DFT results

amorphous Hf0.9Si0.1O1.45N0.36 on monolayer WS2 | dielectric-dependent PBE0 (remark: a learned potential made the glass; this method failed its lab check) | calculated band-gap energy of the gate insulator: 4.940 eV
Ta3Al on amorphous SiO2 | r2SCAN with HSE06 band edges (remark: a learned potential made the glass; doubtful) | Schottky barrier Φ<sub>p</sub>: 5.251 eV
crystalline Zn3Ru on amorphous HfSiO4 with 4.5 O/nm² between them | r2SCAN with HSE06 band edges (remark: a learned potential made the glass; doubtful) | Schottky barrier Φ<sub>p</sub>: 3.719 eV
Er3Si5 on Si(110), with segregated Sn | r2SCAN with HSE06 band edges (remark: this method failed its lab check; 4f levels left out) | Schottky barrier Φ<sub>n</sub>: 0.59 eV | Schottky barrier Φ<sub>p</sub>: 0.53 eV